Simulation summary

free-standing wurtzite (P6_3mc) ZnO(10-10) slab with 6 cation layers, 2×1 cell with bare faces: 1 Ca substituted for Zn, 34 Å² cell, dopants in the central layers; r2SCAN+rVV10 (remark: not checked against measurements); solution energy (taking up rock-salt CaO and giving off wurtzite ZnO) 0.583 eV per Ca; unsigned change in vacuum-level step relative to the undoped film 0.15 eV
vacuum-separated ZrO2 (001) slab containing 6 cation layers and constructed from the monoclinic structure (space group P21/c), p(2×1), clean surfaces, 1 substitutional Ca at Zr sites with 1 O vacancy per 54 Å² cell, dopants in the surface cation layer; one-shot HSE06 on r2SCAN+rVV10 orbitals and geometries (remark: not checked against measurements); E_sol per Ca (rocksalt CaO → monoclinic ZrO2) -0.539 eV per Ca
a free-standing (100) film of 6 cation layers cut from polar orthorhombic (Pca21) HfO2, polar axis c, 1×2 cell, bare, doped with 1 Ca for Hf and 1 O vacancy per 51 Å² cell, dopants in the outermost cation layer; r2SCAN+rVV10 (remark: not checked against measurements; the doped film is only metastable); E_sol per Ca (rocksalt CaO → monoclinic HfO2) -0.164 eV per Ca; ΔE_vac(doped) − ΔE_vac(undoped) with ΔE_vac taken as dopant-side face minus far face -0.90 eV